Simulation summary

We ran PET-OMat-S (machine-learned potential) on HgZn3S2Te2 (No. 160) and found that its volume is 26.2 Å³/atom.
We ran PET-MAD-S 1.6 (machine-learned potential) on RaAuSeF (No. 129) ((110) plane strained biaxially by -0.5%) and found that its energy relative to the unstrained cell is 0.167 meV/atom and its mean in-plane stress, positive in tension is -0.188 GPa.
When Cs2MgI4 (I4/mmm) is calculated with DFT-PBEsol, the volume is 44.6 Å³/atom.
When InGa5As3Sb3 (No. 156) ((0001) plane strained biaxially by +0.8%) is calculated with DFT-HSE06, the calculated smallest direct gap is 0.198 eV, the energy relative to the unstrained cell is 1.459 meV/atom and the mean in-plane stress, positive in tension is 1.098 GPa.
We ran DFT-HSE06 on MgZnGe2P4 (No. 82) and found that its calculated band gap is 2.01 eV.
We ran DFT-r2SCAN on ScNi4Cd (No. 216) (with the lattice vectors of ScNi4Zn) and found that its mean distance to the nearest neighbour is 2.494 Å and its mean distance from the Cd site to its 16 nearest neighbours is 2.802 Å.
We ran DFT (LDA) on ScGa3O6 (No. 187) (remark: doubtful: it includes the strain energy of another functional's geometry) and found that its formation energy is -2.45 eV/atom.
We ran DFT-HSE06 on zinc germanate (No. 65) (with the lattice vectors of Zn2SnO4) and found that its calculated smallest direct gap is 2.299 eV. As measured, unstrained Zn2GeO4 (R-3) has a band gap of 4.68 eV.
When CsAgCdO2 (No. 12) is calculated with r2SCAN+rVV10, the formation energy is -0.95 eV/atom.
When Ba2Ca2SbTe2Cl (No. 139) is calculated with mBEEF, the hole mass (harmonic mean over directions) is 0.415 m_e.
We ran PET-OMat-S (machine-learned potential) on CoFe8 (I4/mmm) and found that its shear modulus (Hill average) is 77.69 GPa, its Young's modulus (Hill average) is 157.4 GPa, its elastic constant C11 is 205.4 GPa, its elastic constant C12 is -94.04 GPa, its elastic constant C13 is 43.95 GPa and its elastic constant C33 is 91.36 GPa.
We ran LC-ωPBE on 6H-silicon carbide (ε_biax = +1% in the (10-10) plane, all other strains zero) and found that its calculated band gap is 7.72 eV. In the lab, unstrained SiC (6H, P63mc) shows a band gap of 3.02 eV (indirect).
We ran DFT-PBEsol on SrAu2 (No. 227) (with the lattice vectors of SrPd2) and found that its electron-phonon coupling constant λ is 0.329 and its electrons' mean free path at 300 K is 8.081 nm.
We ran DFT-HSE06 on Li2CdGeS3Se (No. 8) and found that its calculated smallest direct gap is 3.011 eV.
When Sb2SSeTe (No. 11) ((010) plane strained biaxially by +2%) is calculated with r2SCAN+D3(BJ), the energy relative to the unstrained cell is 2.395 meV/atom and the mean in-plane stress, positive in tension is 0.581 GPa.
We ran DFT-PBEsol on Ga5AlN6 (No. 65) ((001) plane strained biaxially by -2%) and found that its volume is 9.0 Å³/atom.
When LaRu2SiAs (I4mm) (+0.5% biaxial strain in the (001) plane) is calculated with DFT-HSE06, the lowest optical phonon at the zone centre (negative if imaginary) is 119.3 cm⁻¹.
When InGaAsSb (No. 115) is calculated with DFT-r2SCAN, the lowest optical phonon at the zone centre (negative if imaginary) is 44.22 cm⁻¹.
We ran DFT (LDA) on K2AgSb (No. 63) (uniaxial strain ε = -0.75% along [100]) and found that its energy relative to the unstrained cell is 0.241 meV/atom and its uniaxial stress, positive in tension is -0.316 GPa.
When ScIr2Ga2 (I4/mmm) is calculated with DFT-r2SCAN, the formation energy is -0.63 eV/atom.
When Ga4AlSb4As (Imm2) is calculated with DFT-PBEsol, the formation energy is -0.13 eV/atom.
When HfPd2P2 (No. 164) is calculated with SevenNet-0 (machine-learned potential), the lowest optical phonon at the zone centre (negative if imaginary) is 67.09 cm⁻¹.
We ran LAK on K3Nb2BiO9 (No. 164) (remark: doubtful: it includes the strain energy of another functional's geometry) and found that its formation energy is -2.24 eV/atom.
When HfTi3Sn2C6 (No. 156) is calculated with DFT-HSE06 (remark: doubtful), the mean electron effective mass is 1.06 m_e.